DFT results

- C15H14Br2O4 in P-1: r²SCAN+rVV10 average atomic basin volume of carbon from Bader analysis 8.6 Å3, average atomic basin volume of hydrogen from Bader analysis 6.6 Å3, average atomic basin volume of oxygen from Bader analysis 15.0 Å3, average atomic basin volume of bromine from Bader analysis 34.5 Å3
- RaCe2VO5 in Immm: r²SCAN+U average atomic basin volume of radium from Bader analysis 27.3 Å3, average atomic basin volume of cerium from Bader analysis 17.8 Å3, average atomic basin volume of vanadium from Bader analysis 9.2 Å3, average atomic basin volume of oxygen from Bader analysis 13.6 Å3
- Ta8Nb2Au in C2/m: r2SCAN average atomic basin volume of tantalum from Bader analysis 17.6 Å3, average atomic basin volume of niobium from Bader analysis 16.6 Å3, average atomic basin volume of gold from Bader analysis 22.4 Å3
- La4Au2In5 in P2/m: r2SCAN average atomic basin volume of lanthanum from Bader analysis 24.2 Å3, average atomic basin volume of gold from Bader analysis 27.6 Å3, average atomic basin volume of indium from Bader analysis 31.5 Å3
- CaPd7Bi2 in I4/mmm: r2SCAN average atomic basin volume of calcium from Bader analysis 11.3 Å3, average atomic basin volume of palladium from Bader analysis 19.6 Å3, average atomic basin volume of bismuth from Bader analysis 22.2 Å3
- La4ScPd15 in P4/mmm: r2SCAN average atomic basin volume of lanthanum from Bader analysis 18.0 Å3, average atomic basin volume of scandium from Bader analysis 10.2 Å3, average atomic basin volume of palladium from Bader analysis 18.5 Å3
- RbClO4 in Pnma: r2SCAN average atomic basin volume of rubidium from Bader analysis 25.7 Å3, average atomic basin volume of chlorine from Bader analysis 5.4 Å3, average atomic basin volume of oxygen from Bader analysis 17.0 Å3
- AgZrSi2O7 in C2: r2SCAN average atomic basin volume of silver from Bader analysis 16.2 Å3, average atomic basin volume of zirconium from Bader analysis 10.2 Å3, average atomic basin volume of silicon from Bader analysis 2.8 Å3, average atomic basin volume of oxygen from Bader analysis 14.9 Å3
- L21 NdCu2In: r2SCAN average atomic basin volume of neodymium from Bader analysis 19.0 Å3, average atomic basin volume of copper from Bader analysis 17.5 Å3, average atomic basin volume of indium from Bader analysis 22.3 Å3
- RhPd2Zn3 in P4/mmm: r2SCAN average atomic basin volume of rhodium from Bader analysis 16.3 Å3, average atomic basin volume of palladium from Bader analysis 16.6 Å3, average atomic basin volume of zinc from Bader analysis 10.9 Å3
- Sc3PtAuIn3 in P-6: r2SCAN average atomic basin volume of scandium from Bader analysis 11.4 Å3, average atomic basin volume of platinum from Bader analysis 26.6 Å3, average atomic basin volume of gold from Bader analysis 27.2 Å3, average atomic basin volume of indium from Bader analysis 25.8 Å3
- La2GaSn in P21/m: r2SCAN average atomic basin volume of lanthanum from Bader analysis 27.1 Å3, average atomic basin volume of gallium from Bader analysis 30.1 Å3, average atomic basin volume of tin from Bader analysis 36.9 Å3
- Sr2ZnAs in Amm2: r²SCAN+rVV10 average atomic basin volume of strontium from Bader analysis 21.6 Å3, average atomic basin volume of zinc from Bader analysis 32.7 Å3, average atomic basin volume of arsenic from Bader analysis 38.8 Å3
- In5I5Br in C2/m: r²SCAN+rVV10 average atomic basin volume of indium from Bader analysis 28.9 Å3, average atomic basin volume of iodine from Bader analysis 48.9 Å3, average atomic basin volume of bromine from Bader analysis 37.2 Å3
- ZrTa5Ru6 in P2/m: r2SCAN average atomic basin volume of zirconium from Bader analysis 11.8 Å3, average atomic basin volume of tantalum from Bader analysis 13.8 Å3, average atomic basin volume of ruthenium from Bader analysis 18.5 Å3
- filled skutterudite LaCo4P12: r2SCAN average atomic basin volume of lanthanum from Bader analysis 18.1 Å3, average atomic basin volume of cobalt from Bader analysis 10.3 Å3, average atomic basin volume of phosphorus from Bader analysis 14.8 Å3
- Sr3Pd4Bi2 in C2/m: r²SCAN+rVV10 average atomic basin volume of strontium from Bader analysis 20.1 Å3, average atomic basin volume of palladium from Bader analysis 25.5 Å3, average atomic basin volume of bismuth from Bader analysis 33.7 Å3
- La2Pd3As in Fmmm: r2SCAN average atomic basin volume of lanthanum from Bader analysis 21.6 Å3, average atomic basin volume of palladium from Bader analysis 23.0 Å3, average atomic basin volume of arsenic from Bader analysis 23.4 Å3
- Rb3MnBr7 in P4/mbm: r²SCAN+U+rVV10 average atomic basin volume of rubidium from Bader analysis 29.6 Å3, average atomic basin volume of manganese from Bader analysis 9.6 Å3, average atomic basin volume of bromine from Bader analysis 38.4 Å3
- PdCu3 in I4/mmm: r2SCAN average atomic basin volume of palladium from Bader analysis 15.6 Å3, average atomic basin volume of copper from Bader analysis 11.3 Å3
- CaMgSb2 in Pnma: r²SCAN+rVV10 average atomic basin volume of calcium from Bader analysis 15.5 Å3, average atomic basin volume of magnesium from Bader analysis 7.1 Å3, average atomic basin volume of antimony from Bader analysis 43.8 Å3
- Ba3Au4Ga2 in C2/m: r2SCAN average atomic basin volume of barium from Bader analysis 27.4 Å3, average atomic basin volume of gold from Bader analysis 31.7 Å3, average atomic basin volume of gallium from Bader analysis 23.1 Å3
- C24H26N2O2Si2 in P-1: r²SCAN+rVV10 average atomic basin volume of nitrogen from Bader analysis 16.0 Å3, average atomic basin volume of hydrogen from Bader analysis 7.0 Å3, average atomic basin volume of silicon from Bader analysis 4.5 Å3, average atomic basin volume of carbon from Bader analysis 12.4 Å3, average atomic basin volume of oxygen from Bader analysis 15.5 Å3
- AgAu2Zn in Cmmm: r2SCAN average atomic basin volume of silver from Bader analysis 15.3 Å3, average atomic basin volume of gold from Bader analysis 19.4 Å3, average atomic basin volume of zinc from Bader analysis 12.4 Å3
- Sc4NiRh2Ag in R-3m: r2SCAN average atomic basin volume of scandium from Bader analysis 10.8 Å3, average atomic basin volume of nickel from Bader analysis 19.8 Å3, average atomic basin volume of rhodium from Bader analysis 25.8 Å3, average atomic basin volume of silver from Bader analysis 22.6 Å3
- LaRh2Si in Cmcm: r2SCAN average atomic basin volume of lanthanum from Bader analysis 20.5 Å3, average atomic basin volume of rhodium from Bader analysis 21.1 Å3, average atomic basin volume of silicon from Bader analysis 12.6 Å3
- Fe2PaVO8 in I-4m2: r²SCAN+U average atomic basin volume of iron from Bader analysis 9.7 Å3, average atomic basin volume of protactinium from Bader analysis 14.8 Å3, average atomic basin volume of vanadium from Bader analysis 6.7 Å3, average atomic basin volume of oxygen from Bader analysis 12.9 Å3
- Rh2Bi3 in P63/mmc: r2SCAN average atomic basin volume of rhodium from Bader analysis 20.1 Å3, average atomic basin volume of bismuth from Bader analysis 25.6 Å3
- Hf6MnRu5 in Immm: r2SCAN average atomic basin volume of hafnium from Bader analysis 13.0 Å3, average atomic basin volume of manganese from Bader analysis 16.1 Å3, average atomic basin volume of ruthenium from Bader analysis 21.1 Å3
- Y3AuIn2 in P4/mmm: r2SCAN average atomic basin volume of yttrium from Bader analysis 17.5 Å3, average atomic basin volume of gold from Bader analysis 31.1 Å3, average atomic basin volume of indium from Bader analysis 34.5 Å3
- Ca2Au3Zn4Sn in P-4m2: r2SCAN average atomic basin volume of calcium from Bader analysis 14.7 Å3, average atomic basin volume of gold from Bader analysis 28.2 Å3, average atomic basin volume of zinc from Bader analysis 16.5 Å3, average atomic basin volume of tin from Bader analysis 24.6 Å3
- BaCmCl5 in C2/c: r²SCAN+rVV10 average atomic basin volume of barium from Bader analysis 26.0 Å3, mean Bader volume per curium atom 18.3 Å3, average atomic basin volume of chlorine from Bader analysis 27.6 Å3